{"compound": "Br adsorbed on clean Cu(100), coverage 7.9 nm⁻²", "system": "A = 1.01 nm² per surface cell", "method": "r2SCAN+rVV10", "remark": "from a provisional projection", "mean ICOHP per Br-Cu bond, added Br with 4 Cu neighbors [eV]": -0.97, "mean ICOBI per Br–Cu bond, added Br with 4 Cu neighbors": 0.14}